C2MoN2Ti3 (Cmmm, orthorhombic)
functional: PBEsol
elastic Debye temperature: 897.1 K

KLuO2 (P6_3/mmc, hexagonal)
functional: optPBE-vdW
elastic Debye temperature: 381.3 K

ordered CsNi2Se1.5S0.5 (Amm2, orthorhombic)
functional: PBEsol
elastic Debye temperature: 197.4 K

Li6Po2Te (Immm, orthorhombic)
functional: PET-MAD-S 1.6 (machine-learned potential)
elastic Debye temperature: 220.5 K

Lu2NiZn (Fm-3m)
functional: SOGGA
elastic Debye temperature: 253.6 K

IrNaSSe (R3m, rhombohedral)
functional: PBEsol
elastic Debye temperature: 237.7 K

Al2As5B2Ga (R3m, rhombohedral)
functional: PBEsol
elastic Debye temperature: 419.1 K

AlAsB3P3 (Pmm2, orthorhombic)
functional: GFN1-xTB (tight binding)
elastic Debye temperature: 649.9 K

LiO2Tl (P3m1, trigonal)
functional: PBEsol
elastic Debye temperature: 270.5 K

ClCs2F3Pd (Amm2, orthorhombic)
functional: PBEsol
elastic Debye temperature: 159.0 K

AuGeP (P3m1, trigonal)
functional: r2SCAN
elastic Debye temperature: 232.4 K

Ba3Ga2O6 (I4/mmm, tetragonal)
functional: LDA
elastic Debye temperature: 380.7 K

Mo2N4TaW (Pmm2, orthorhombic)
functional: PBEsol
elastic Debye temperature: 615.3 K

titanium orthosilicate (P2/c, monoclinic)
functional: PBEsol
elastic Debye temperature: 882.9 K

GaMgO4Y (Imma, orthorhombic)
functional: PBEsol
elastic Debye temperature: 564.5 K

C4HfMo3 (Cmmm, orthorhombic)
functional: HSE06
elastic Debye temperature: 682.1 K

AgCuPd (P3m1, trigonal)
functional: PBEsol
elastic Debye temperature: 310.1 K

MoRuSi (I4mm)
functional: PBEsol
elastic Debye temperature: 517.1 K

ordered MgPbP0.5As1.5 (C2, monoclinic)
functional: PBEsol
elastic Debye temperature: 203.8 K

ordered AuAlS0.5Se1.5 (C2, monoclinic)
functional: PBEsol
elastic Debye temperature: 170.2 K

F6HSnTl (P1, triclinic)
functional: PBEsol
elastic Debye temperature: 118.6 K

AcScWO6 (P312)
functional: PBEsol
elastic Debye temperature: 365.9 K

Cd7S5Se2 (R3m, rhombohedral)
functional: PBEsol
elastic Debye temperature: 207.0 K

GeHgSb2 (R-3m, rhombohedral)
functional: PBEsol
elastic Debye temperature: 189.1 K

ordered CsLi2As0.5Sb0.5 (Pmm2, orthorhombic)
functional: PBEsol
elastic Debye temperature: 187.3 K

Sr2PtCu (R3m)
functional: r2SCAN
elastic Debye temperature: 148.0 K

GaLuNb2O8 (Cm, monoclinic)
functional: MACE-MPA-0 (machine-learned potential)
elastic Debye temperature: 398.6 K

Cs2FI (P4/mmm, tetragonal)
functional: PBEsol
elastic Debye temperature: 115.5 K

OSZn2 (I-42d, tetragonal)
functional: PBEsol
elastic Debye temperature: 368.2 K

ordered Cd0.8Mg0.2Se (I-4m2, tetragonal)
functional: PBEsol
elastic Debye temperature: 190.0 K

AgAuMgTi (F-43m, cubic)
functional: PBEsol
elastic Debye temperature: 279.6 K

strontium gallate (P2_1/m, monoclinic)
functional: PBEsol
elastic Debye temperature: 490.1 K